We ran LDA on Gd-doped layered hexagonal GaN (8.33% of cation sites, layers held flat) (lattice-matched in plane to wurtzite (0001), biaxially strained by +1%, one SQS supercell (Ga44Gd4N48)) (remark: not checked against measurements) and found that its ΔE relative to the wurtzite film is 463.6 meV per formula unit.
When electron-impact cracking of WCl6 gas to WCl5⁺ + Cl + 2e⁻ is calculated with ωB97M-V//ωB97X-D3(BJ) (remark: not checked against measurements), the thermochemical threshold Eth(0 K) is 10.68 eV.